Calculated properties

## ClF3 on the bare rhodium (111) surface, coverage 1.01 per nm², reacted: split into Cl (on Rh) and 3 × F (on Rh), 3 Cl-F bonds opened
r²SCAN+rVV10 results
shortest bond length between an Cl atom of the adsorbate and an Rh atom of the surface: 2.42 Å
shortest bond length between an F atom of the adsorbate and an Rh atom of the surface: 2.12 Å